We ran r²SCAN+rVV10 on a neutral H vacancy in K3H2F [I4/mmm] (30-atom cell, from the pure elements) and found that its formation energy is 1.23 eV.

When the (010) surface of Hg2ZnSeTe2 [Cm] (8.8 Å film) is calculated with HSE03, the IP is 5.56 eV.

We ran rev-vdW-DF2 on the NbPtPd4 (100) surface [Cmmm, #65] (7.8 Å film) and found that its WF is 5.05 eV.

We ran DFT-HSE06 on a germanium substitutional on arsenic in LaAsP [P21/c, #14] (12.5% Ge) and found that its computed ε(lowest unoccupied) − ε(highest occupied) is 0.000 eV.

We ran PBEsol+SOC on a tantalum substitutional on niobium in A15 Nb3Ge (1 in 24) and found that its electronic density of states near the Fermi level (within about 0.4 eV) is 1.104 states/eV per atom.

When PuOsB4 [Cmmm, #65] is calculated with DFT-PBEsol (remark: not the ground state), the electronic density of states near the Fermi level (within about 0.4 eV) is 0.850 states/eV per atom, the spin polarization near EF is 71.57 % and the largest atomic spin magnetic moment is 4.129 μ_B.

When the Li4CaSb2 (10-11) surface [R-3m, #166] (7.9 Å film) is calculated with DFT-HSE06, the average nearest-neighbour interatomic distance is 2.691 angstrom, the slab thickness between the outermost nuclei is 7.193 angstrom and the shortest interatomic distance is 2.551 angstrom.

We ran DFT-PBEsol on the Au3Ga2Al (001) surface [Pmmn, #59] (10.5 Å film) and found that its electronic density of states near the Fermi level (within about 0.2 eV) is 0.255 states/eV per atom.

We ran DFT-r2SCAN on ZrRuSi [P21/m, #11] and found that its density is 7.554 g/cc, its average nearest-neighbour interatomic distance is 2.533 angstrom and its mean Ru–neighbor distance (6 nearest neighbors) is 2.562 angstrom.

When the (100) surface of Zr4Ru [I4/m] (11.7 Å film) is calculated with r²SCAN+SOC, the WF is 3.58 eV.

When Ba2VO4 [I4/mmm, #139] is calculated with PBEsol+DMFT, the long-time d-shell moment in the paramagnet (maximum over sites) is 0.951 μ_B and the highest instantaneous on-site magnetic moment of the d electrons is 1.563 μ_B.

We ran DFT-r2SCAN on Zr4CN [F222, #22] and found that its electronic density of states near the Fermi level (within about 0.4 eV) is 0.510 states/eV per atom.

We ran rVV10 on a sheet of SnZnSe2 [P63mc] (3 layers) (remark: doubtful) and found that its IP is 6.21 eV.

We ran DFT-PBEsol on the FeSb2O6 (100) surface [P42/mnm, #136] (9.4 Å film) and found that its electronic density of states near the Fermi level (within about 0.2 eV) is 0.255 states/eV per atom.

We ran DFT-HSE06 on the FeCo5 (10-10) surface [P-62m, #189] (7.4 Å film) (remark: doubtful: the cells may be in different spin or electronic states, so their differences needn't come from the stated change) and found that its net spin moment is 2.06 μ_B/atom.

When the K2TlPO4 (100) surface [Imm2, #44] (8.5 Å film) is calculated with DFT-HSE06, the electron affinity χ is 2.61 eV.